Computed values

interstitial C atom in the vicinity of the a-Al$_{2}$O$_{3}$/a-InGaZn$_{4}$O$_{7}$ interface, 3.5 Å into the amorphous InGaZn4O7 from interface 2, bonded to 3 O at charge +4, bonded to 1 In + 2 O at charge +2 by TASK (remark: one site in one model; one charge is only metastable; the glass itself may hold the carrier; includes a wider rearrangement of the stack; not converged with the cell's size; the same calculation in HSE06 missed its lab check) → trap energy E$_{T}$ − E$_{V}$ for the +4/+3 transition, with respect to the a-InGaZn$_{4}$O$_{7}$ valence band 2.42 eV
interstitial O atom in the vicinity of the a-HfO$_{2}$/a-InGaZn$_{4}$O$_{7}$ interface, 1.6 Å deep into amorphous HfO$_{2}$ (interface 2), Q = +2 bonded to 1 O, Q = -2 bonded to 1 Hf + 1 In + 2 Zn by r²SCAN (remark: one site in one model; the defect moves or rebonds away from this site; its depth differs with its charge; the same calculation in HSE06 missed its lab check) → trap energy E$_{T}$ − E$_{V}$ for the +1/-1 transition, with respect to the a-InGaZn$_{4}$O$_{7}$ valence band 1.17 eV